{"formula": "4H-SiC", "case": "As–Cl complex (As_Si–Cl_C), 4H polytype, charge 0, on the Si site with 4 C at 1.89 to 1.90 Å and the C site with 4 Si at 1.88 to 1.90 Å, atom: As with 3 C at 1.91 to 1.92 Å and 3 Si at 2.52 Å, part of the defect", "xc": "r2SCAN", "ground-state partial charge on arsenic from Bader analysis [e]": 0.62}
{"formula": "AlAs (aluminum arsenide)", "case": "Be–Te complex (Be_Al–Te_As), defect charge of 0", "xc": "r2SCAN", "average partial charge from Bader analysis of 3 arsenic atoms 2.9 Å away from the defect center [e]": -2.00, "average partial charge from Bader analysis of 3 aluminum atoms 3.4 Å away from the defect center [e]": 1.97, "average partial charge from Bader analysis of 5 aluminum atoms 4.1 Å away from the defect center [e]": 1.99, "average partial charge from Bader analysis of 3 aluminum atoms 4.9 Å away from the defect center [e]": 1.99}
{"formula": "CuAu-I ordered GaInAs2", "case": "Be–H complex (Be_Ga–H_i), net charge 0 e, In/Ga ordering on alternate (001) planes, unlike the near-random real alloy", "xc": "r2SCAN", "2-atom average QTAIM charge for the lower-valued of 2 kinds of As site 2.5 Å from the defect centre [e]": -1.02, "net Bader charge of one arsenic atom located 2.5 Å from the center of the defect, for the higher-valued of 2 kinds of site there [e]": -0.26, "Bader atomic charge at a single As site (distance to defect centre: 2.7 Å) [e]": -1.03, "Bader atomic charge at a single Ga site (distance to defect centre: 3.9 Å) [e]": 0.68, "average partial charge from Bader analysis of 2 indium atoms 4.0 Å away from the defect center [e]": 0.70, "Bader atomic charge at a single Ga site (distance to defect centre: 4.1 Å) [e]": 0.69}
{"formula": "GaN (gallium nitride)", "case": "As–Cd complex (As_N–Cd_Ga), charge +1, atom: As with 3 Ga at 2.29 to 2.30 Å and 1 Cd at 2.46 Å, part of the defect", "xc": "r2SCAN", "ground-state partial charge on arsenic from Bader analysis [e]": -0.53}